{"formula": "monoclinic GeLa2Li2Mg2Si3", "sg": "C2, no. 5", "xc": "r²SCAN+SOC", "D(E) averaged from about 0.2 eV below to about 0.2 eV above EF [states/eV per atom]": 0.435}
{"formula": "tetragonal AgZn2Zr3", "sg": "P4/mmm, no. 123", "case": "biaxially strained by +0.8% in the (001) plane", "xc": "rev-vdW-DF2", "D(E) averaged from about 0.2 eV below to about 0.2 eV above EF [states/eV per atom]": 0.691}
{"formula": "Y2HfP3", "sg": "I4/mmm", "xc": "rMS-RPBEl", "D(E) averaged from about 0.2 eV below to about 0.2 eV above EF [states/eV per atom]": 0.237}
{"formula": "tetragonal AuInPd2", "sg": "P4/mmm, no. 123", "xc": "r2SCAN", "D(E) averaged from about 0.2 eV below to about 0.2 eV above EF [states/eV per atom]": 0.280, "intraband plasma frequency ωp (isotropic average) [eV]": 6.181, "bare in-plane plasma frequency ωp,ab [eV]": 6.693, "intraband plasma energy for polarisation parallel to the c axis [eV]": 5.000, "orientationally averaged ρλ figure of merit [10⁻¹⁶ Ω m²]": 12.52, "ρλ perpendicular to the c-axis [10⁻¹⁶ Ω m²]": 10.67}
{"formula": "RbKS6", "sg": "C2/m", "xc": "LDA", "D(E) averaged from about 0.2 eV below to about 0.2 eV above EF [states/eV per atom]": 1.008}
{"formula": "infinite-layer CaCuO2", "case": "uniaxially strained by +1% along [100]", "xc": "PBEsol+D3(BJ)", "D(E) averaged from about 0.2 eV below to about 0.2 eV above EF [states/eV per atom]": 0.178, "mean Fermi velocity ⟨vF⟩ [10⁵ m/s]": 6.639}
{"formula": "cubic AlIrNb6", "sg": "Pm-3, no. 200", "xc": "MS-B86bl", "D(E) averaged from about 0.2 eV below to about 0.2 eV above EF [states/eV per atom]": 0.876}
{"formula": "monoclinic HgPb2Se4Sn", "sg": "P2/m, no. 10", "xc": "PBEsol", "D(E) averaged from about 0.2 eV below to about 0.2 eV above EF [states/eV per atom]": 0.158, "Hill shear modulus [GPa]": 18.67, "VRH-averaged elastic modulus E [GPa]": 50.49, "Voigt-Reuss-Hill Poisson ratio ν_VRH": 0.352, "longitudinal acoustic velocity (polycrystalline average) [km/s]": 3.147, "polycrystalline transverse sound velocity [km/s]": 1.503}